Simulation summary

With PBE0-D3(BJ)//ωB97X-D3(BJ), we obtain for gaseous Ni(NH2) (name: amidonickel) (remark: not checked against measurements) a first vertical ionization energy of 7.47 eV and an electron affinity at the fixed neutral geometry of 0.74 eV.

With B2GP-PLYP-D3(BJ)//ωB97X-D3(BJ), we obtain for gaseous AlCl2(dmae) (name: dichloro(2-dimethylaminoethoxo)aluminium) (remark: not checked against measurements) a first vertical ionization energy of 10.08 eV and a first adiabatic ionization energy of 9.40 eV.